Calculated properties

Task: estimate the DFT-LDA result for a 2D sheet of niobium diselenide (-0.75% in-plane biaxial strain).
Answer: calculated VBM–CBM gap 0.00 eV

Task: estimate the PW91 result for tetragonal zinc(II) oxide (space group P4_2/mnm) ((001) plane strained biaxially by +1%, remaining dimensions unchanged).
Answer: calculated VBM–CBM gap 0.94 eV
Measurements on unstrained ZnO (phase not stated) find a band gap of 3.37 eV (intrinsic ZnO).